DFT results

- beta-trisilicon tetranitride, potassium replacing silicon: DD-RSH-CAM transition level above valence band (+1/0) 1.43 eV, transition level below conduction band (+1/0) 5.44 eV, transition level above valence band (0/-1) 1.97 eV, transition level below conduction band (0/-1) 4.90 eV
- substitutional CO on the S site in freestanding single-layer 1T-HfS₂: rev-vdW-DF2 (remark: the same atoms are lower as another defect; such values missed their lab check) transition level above valence band (0/-1) 1.05 eV, transition level below conduction band (0/-1) 0.18 eV, transition level relative to the vacuum level (0/-1) -5.47 eV, transition level above valence band (+2/0) 0.47 eV, transition level below conduction band (+2/0) 0.75 eV, transition level relative to the vacuum level (+2/0) -6.04 eV